Ba₃Bi₂O₆ [I4/mmm, #139] by r2SCAN + spin-orbit coupling (remark: The undoped crystal's own electrons and holes change the coefficient by 10 μV/K or more up to 10¹⁸ per cm³ at 600 K and up to 10¹⁹ at 900 K, and the second set's often at heavier doping and lower temperature too. Those values hang on the gap, and on giving electrons and holes the same relaxation time. r2SCAN usually makes a gap too narrow. HSE06 gives these bands a gap of 1.01 eV) → intrinsic a-axis conductivity per unit relaxation time (σ_a/τ) at T = 600 K 0.033 ×10¹⁸ per Ω m s, intrinsic a-axis conductivity per unit relaxation time (σ_a/τ) at T = 900 K 0.41 ×10¹⁸ per Ω m s, conductivity-to-relaxation-time ratio (undoped, c direction, 600 K) 0.00017 ×10¹⁸ per Ω m s, conductivity-to-relaxation-time ratio (undoped, c direction, 900 K) 0.0017 ×10¹⁸ per Ω m s
pyrochlore terbium tin oxide by r2SCAN → strongest IR peak position 349 cm-1, intensity of the strongest infrared line 4302 km/mol, summed IR intensity ΣI_IR 8321 km/mol, highest longitudinal-optic (LO) polar mode frequency 695 cm-1
Al2VCl8 [C2/c], at 300 K by r2SCAN+U+rVV10 → lattice thermal conductivity along [001] 1.6 W m⁻¹ K⁻¹
CaCuN [P4₂/mmc, #131], at 600 K by r2SCAN → intragranular κ_lat along the a axis (grain size 100 nm) 5.6 W m⁻¹ K⁻¹, intragranular κ_lat along the b axis (grain size 100 nm) 5.6 W m⁻¹ K⁻¹, lattice thermal conductivity κ_L of an individual 100 nm crystallite along the c axis 2.1 W m⁻¹ K⁻¹